First-principles data

At the MS-PBEl level, the (100) surface of BaAsF in Cmcm (8.9 Å film) (remark: doubtful) shows a DOS within ~0.2 eV of E_F of 0.241 states/eV per atom.

At the TASK level, a sheet of GeO in Pmn21 (2 layers) shows an ionisation energy of 5.5 eV.

At the MS-B86bl level, a neutral O interstitial in Hf4SnC2Bi in P-6m2 (32-atom cell) shows a DOS within ~0.4 eV of E_F of 0.358 states/eV per atom.

At the HSE level, a neutral Mo-site vacancy (8-fold site) in Cr4 Mo5 in I4/mmm, No. 139 (27-atom cell, Cr-rich) (remark: doubtful: it includes the strain energy of another functional's geometry) shows a formation enthalpy of 4.3 eV.